{"formula": "gas-phase ion-pair formation e⁻ + Ge(NHMe)(NEtMe) → Ge(NHMe)⁻ + NEtMe⁺ (rearranged) + e⁻", "xc": "B2GP-PLYP-D3(BJ)//ωB97X-D3(BJ)", "remark": "not checked against measurements; a ground state's spin is unsure", "thermochemical threshold energy at 0 K [eV]": 8.09}
{"formula": "gas-phase formation of the bare Ni⁺ ion via e⁻ + Ni(NH3) → Ni⁺ + NH3 + 2e⁻", "xc": "CCSD(T)//ωB97X-D3(BJ)", "remark": "not checked against measurements; a ground state's spin is unsure", "thermochemical threshold energy at 0 K [eV]": 8.39}
{"formula": "gas-phase ion-pair formation e⁻ + toluene → C7H7⁺ (SMILES Cc1[c]cccc1) + H⁻ + e⁻", "xc": "CCSD(T)//ωB97X-D3(BJ)", "remark": "not checked against measurements", "thermochemical threshold energy at 0 K [eV]": 12.05}
{"formula": "gas-phase dissociative electron attachment e⁻ + GaH2(OMe) → GaH(OMe) + H⁻", "xc": "ωB97M-V//ωB97X-D3(BJ)", "remark": "not checked against measurements", "thermochemical threshold energy at 0 K [eV]": 2.60}